[WC] CsNa2Bi (Fm-3m) (remark: doubtful: the gap is so narrow that the bands may be crossed or inverted): computed band-gap energy = 0.1 eV
[HSEsol] orthorhombic AlSiP3 (Pnma), (100) surface, 11.7 Å thick film (remark: doubtful: the cells may differ in a second way, such as a distortion that only some of them made, so their differences needn't come from the stated change): computed band-gap energy = 0.7 eV
[r2SCAN meta-GGA] hexagonal Mn4ZnGaC2 (P-6m2), (11-20) surface, 7.1 Å thick film: computed band-gap energy = 0.0 eV
[DFT (PBEsol)] tetragonal Hf2PdCu2 (P4/mbm), (100) surface, 13.6 Å thick film: computed band-gap energy = 0.0 eV
[HISS+SOC] orthorhombic V4NiGa (Cmmm): computed band-gap energy = 0.0 eV
[HSE06 hybrid DFT] C49 TiSi2, (110) surface, 6.8 Å thick film: computed band-gap energy = 0.0 eV; vs lab value: bulk TiSi2 (C49, Cmcm): band gap = 0 eV (metallic, no gap)
[DFT-LDA] tetragonal Nb2Au (P4/nmm), (100) surface, 6.7 Å thick film: computed band-gap energy = 0.0 eV
[r2SCAN meta-GGA] tetragonal CoPt (P4/nmm), (100) surface, 10.7 Å thick film: computed band-gap energy = 0.0 eV; vs lab value: bulk CoPt (P4/mmm): band gap = 0 eV (metallic, no gap)